Simulation summary

At the r2SCAN+rVV10 level, the etch step *InF + F2(g) → *InF-F + F (on 1 P), where F is shared with In (F2 splitting its F-F bond; once the site has reacted with 1 F2) on bare InP(110) surface (surface area of 1.47 nm² per cell) (remark: the saddle covers only a later part of the step) shows a Bader charge of the reacting In atom at the transition state of 1.29 e and a Bader charge of the reacting P atom at the transition state of 0.25 e. At the r2SCAN+rVV10 level, the reaction H2O(g) + CH3* → OH* + CH4(g) (exchange with a surface group; the molecule's H atom bonds to the surface group's C atom, and the rest of the molecule stays on the surface) at a surface In atom on otherwise clean InN(10-10) (a neighbouring N bears H, 1.61 nm² cell) shows a Bader charge of the reacting In atom at the transition state of 1.58 e, a Bader charge of the reacting C atom at the transition state of -0.44 e, a Bader charge of the reacting O atom at the transition state of -1.20 e and a Bader charge of the reacting H atom at the transition state of 0.42 e.